First-principles data

DFT (PBE) gives LaCuOS (lanthanum copper oxysulfide) in P4/nmm (+1% (110) biaxial strain) a strain normal to the (110) plane of -0.782 %.